Computed values

PET-MAD-S 1.6 (machine-learned potential) predicts that In₃NAs₂ in P3m1, no. 156 (biaxially strained by -1% in the (10-10) plane) has a V/N of 23 Å^3/atom.

PET-OMAD-S (machine-learned potential) gives zircon-type LaVO₄ an elastic constant C44 of 20.09 GPa, a highest Gamma-point phonon wavenumber of the calculated cell of 842.2 cm^-1, a Poisson's ratio (Hill) of 0.286, a speed of sound (longitudinal, polycrystalline) of 4.695 km s⁻¹, a transverse elastic wave velocity in the polycrystal of 2.570 km s⁻¹ and a Debye temperature ΘD from the average sound velocity of 342.5 K.

HSEsol gives Al3Se2S2 in C2/m an electronic density of states near the Fermi level (within about 0.4 eV) of 0.177 states/eV per atom.

DFT-PBEsol gives MnCo₅Pt₂ in I4/mmm, no. 139 a compression modulus of 214 GPa.

MACE-MPA-0 (machine-learned potential) predicts that RuGe in P6/mmm, no. 191 (at the lattice parameters of FeGe) has a lowest optical phonon frequency at Γ (imaginary shown as negative) of 36.72 cm^-1.

hybrid DFT (HSE06) predicts that VMoF₆ in R-3, no. 148 has an a of 5.314 Å, a cell parameter along the c axis of 13.79 Å, a crystallographic density Dx of 3.854 g/cm^3, an average nearest-neighbor distance ⟨dNN⟩ of 1.954 Å, a shortest center-to-vertex distance in the F coordination polyhedron of 1.941 Å and a longest center-to-vertex distance in the F coordination polyhedron of 2.046 Å.

DFT-PBEsol gives SrInF₅ in P-1, no. 2 (remark: without LO-TO splitting) a highest optical phonon frequency at Γ of 483 cm^-1.

DFT-PBEsol predicts that In4PBi2Sb in P-4m2 has a compression modulus of 43 GPa.